Computed values

r2SCAN predicts that monoclinic TbMoO₄Cl (C2/m) has a nearest neighbours (Mo–O) of 1.74 Å, a nearest neighbours (Tb–O) of 2.30 Å and a nearest neighbours (Tb–Cl) of 2.72 Å.